With r²SCAN, we obtain for the 121Sb Mössbauer parameters of CuPdSbS3 (P2_12_12_1, #19) a Sb Mössbauer shift δ (w.r.t. InSb) of -4.94 mm/s, a quadrupole coupling eQV_zz at the Sb site of 10.41 mm/s, an electric field gradient Vzz at Sb of -23.8 ×10²¹ V/m² and an asymmetry parameter η of the Sb EFG tensor of 0.34.
With r²SCAN, we obtain for the 121Sb Mössbauer parameters of AgZnSb (Aem2, #39) a Sb Mössbauer shift δ (w.r.t. InSb) of 0.58 mm/s, a quadrupole coupling eQV_zz at the Sb site of 2.49 mm/s, an electric field gradient Vzz at Sb of -5.67 ×10²¹ V/m² and an asymmetry parameter η of the Sb EFG tensor of 0.49.
Calculations on the 121Sb Mössbauer parameters of Zr12In3Sb (Pmmm, #47) with r²SCAN yield a Sb Mössbauer shift δ (w.r.t. InSb) of 2.42 mm/s, a quadrupole coupling eQV_zz at the Sb site of -0.38 mm/s, an electric field gradient Vzz at Sb of 0.86 ×10²¹ V/m² and an asymmetry parameter η of the Sb EFG tensor of 0.45.
Calculations on the 121Sb Mössbauer spectrum of Rb2BiSbO4 (C2) with r²SCAN yield a Sb Mössbauer shift δ (w.r.t. InSb) of -0.94 mm/s, a quadrupole coupling eQV_zz at the Sb site of 16.71 mm/s, an electric field gradient Vzz at Sb of -38.1 ×10²¹ V/m² and an asymmetry parameter η of the Sb EFG tensor of 0.60.
With r²SCAN+rVV10, we obtain for the 121Sb Mössbauer parameters of Ag2SbS3 (Imm2, #44) a Sb Mössbauer shift δ (w.r.t. InSb) of -2.08 mm/s, a quadrupole coupling eQV_zz at the Sb site of -4.95 mm/s, an electric field gradient Vzz at Sb of 11.3 ×10²¹ V/m² and an asymmetry parameter η of the Sb EFG tensor of 0.97.
With r²SCAN, we obtain for the 121Sb Mössbauer parameters of Ca2Fe3Sb(PO4)6 (R3, #146) a Sb Mössbauer shift δ (w.r.t. InSb) of 9.45 mm/s, a quadrupole coupling eQV_zz at the Sb site of 0.11 mm/s, an electric field gradient Vzz at Sb of -0.26 ×10²¹ V/m² and an asymmetry parameter η of the Sb EFG tensor of 0.00.
With r²SCAN, we obtain for the 121Sb Mössbauer parameters of Zr2RuPtSb2 (I-42d, #122) a Sb Mössbauer shift δ (w.r.t. InSb) of 2.37 mm/s, a quadrupole coupling eQV_zz at the Sb site of 4.51 mm/s, an electric field gradient Vzz at Sb of -10.3 ×10²¹ V/m² and an asymmetry parameter η of the Sb EFG tensor of 0.76.
Calculations on the 121Sb Mössbauer spectrum of PrZnSbO (P4/nmm) with r²SCAN yield a Sb Mössbauer shift δ (w.r.t. InSb) of 0.88 mm/s, a quadrupole coupling eQV_zz at the Sb site of -1.42 mm/s, an electric field gradient Vzz at Sb of 3.23 ×10²¹ V/m² and an asymmetry parameter η of the Sb EFG tensor of 0.00.
Calculations on the 121Sb Mössbauer parameters of Au3SnSb (P2_1/m, #11) with r²SCAN+rVV10 yield a Sb Mössbauer shift δ (w.r.t. InSb) of -0.70 mm/s, a quadrupole coupling eQV_zz at the Sb site of 7.27 mm/s, an electric field gradient Vzz at Sb of -16.6 ×10²¹ V/m² and an asymmetry parameter η of the Sb EFG tensor of 0.82.
With r²SCAN+rVV10, we obtain for the 121Sb Mössbauer spectrum of Sn2SbCl7 (C2/c) a Sb Mössbauer shift δ (w.r.t. InSb) of -7.37 mm/s, a quadrupole coupling eQV_zz at the Sb site of 8.31 mm/s, an electric field gradient Vzz at Sb of -18.9 ×10²¹ V/m² and an asymmetry parameter η of the Sb EFG tensor of 0.50.
Calculations on the 121Sb Mössbauer parameters of Ba4SbAsO (Cmcm, #63) with r²SCAN+rVV10 yield a Sb Mössbauer shift δ (w.r.t. InSb) of 1.31 mm/s, a quadrupole coupling eQV_zz at the Sb site of 2.66 mm/s, an electric field gradient Vzz at Sb of -6.08 ×10²¹ V/m² and an asymmetry parameter η of the Sb EFG tensor of 0.66.
With r²SCAN, we obtain for the 121Sb Mössbauer spectrum of Au3GaSb (P21/m) a Sb Mössbauer shift δ (w.r.t. InSb) of -0.82 mm/s, a quadrupole coupling eQV_zz at the Sb site of 5.92 mm/s, an electric field gradient Vzz at Sb of -13.5 ×10²¹ V/m² and an asymmetry parameter η of the Sb EFG tensor of 0.59.